Calculated properties

crystal, space group, case, theory, surface energy [J/m²]
NbCo2B4, Immm, "(112) surface, no spin", r²SCAN, 2.54
(211)-oriented Mg₆Ga₇O₁₆ surface, "I4̄3d, #220", -, r²SCAN, 0.57
(100)-oriented Zr₆Rh₇Al₁₆ surface, "Fm3̄m, #225", -, r²SCAN, 2.03
(210)-oriented FeSi-type RhSn surface, -, -, r²SCAN, 1.18